DFT results

Cd<sub>3</sub>Mg<sub>2</sub>S<sub>5</sub> (space group R-3m), (10-10) plane strained biaxially by +1% | PET-OMAD-S+D3(BJ) (machine-learned potential) | energy relative to the unstrained structure: 1.698 meV per atom | ⟨σ<sub>∥</sub>⟩ (tension positive): 1.488 GPa
scheelite SrWO4 (space group I41/a), +1.6% uniaxial strain along [110] | HSE06+BSE | electron–hole binding energy of the lowest direct excitonic state: 1.796 eV | energy of the first bright exciton: 4.582 eV | refractive index at λ = 589 nm from the Bethe–Salpeter equation: 1.946 [expt.: unstrained SrWO4 (I41/a): refractive index 1.8618 (at 589 nm, in the basal plane)]
Zn<sub>3</sub>Cd<sub>4</sub>S<sub>5</sub>Te<sub>2</sub> (space group R3m), (0001) plane strained biaxially by +1% | r2SCAN | energy relative to the unstrained structure: 1.499 meV per atom | ⟨σ<sub>∥</sub>⟩ (tension positive): 0.934 GPa
NiPt<sub>3</sub>Mn<sub>4</sub> (space group P4/mmm) | PBEsol | atomic volume: 13.8 Å^3/atom
CuCsF<sub>5</sub> (space group Immm) | PET-MAD-S 1.6 (machine-learned potential) | lowest zone-center optical phonon frequency (negative if imaginary): 56.31 1/cm
Ga<sub>2</sub>Cu<sub>2</sub>ScCa (space group P-3m1) | HSE12 | lowest zone-center optical phonon frequency (negative if imaginary): 91.84 1/cm
Hg<sub>4</sub>BrCl<sub>5</sub>I<sub>2</sub> (space group Fmm2) | r2SCAN+D3(BJ) (remark: doubtful) | orientationally averaged effective hole mass (harmonic average): 0.897 m_e
K<sub>2</sub>Fr<sub>2</sub>OBr<sub>2</sub> (space group I4/mmm), fixed Fr<sub>2</sub>K<sub>2</sub>OI<sub>2</sub> cell | r2SCAN (remark: without LO-TO splitting) | highest phonon wavenumber at q = 0 (without LO–TO splitting): 272 1/cm
CaSrAsCl (space group R3m) | PBEsol | Debye temperature from elastic constants: 242.2 K
YScPdCu (space group F-43m) | optB88-vdW | near-Fermi-level density of states (DOS, window half-width ≈ 0.2 eV): 0.746 states/eV per atom | mean Fermi velocity ⟨v<sub>F</sub>⟩: 4.668 10⁵ m/s
Pd<sub>2</sub>GeSi (space group Fm-3m) | PBEsol | lowest zone-center optical phonon frequency (negative if imaginary): 109.0 1/cm
Ge8SSe3Te4 (space group R-3m) | HSE06 | computed E<sub>g</sub>: 0.46 eV